Simulation summary

Compound, Symmetry, Case, Theory, Remark, Energy per atom referenced to the Pm-ordered phase with 25% unlike pairs [meV/atom]
monoclinic ordered WS1.25Se0.75, #6, "ordered, space group Pm, 46% unlike pairs", optB88-vdW, doubtful: it includes the strain energy of another functional's geometry, -3.363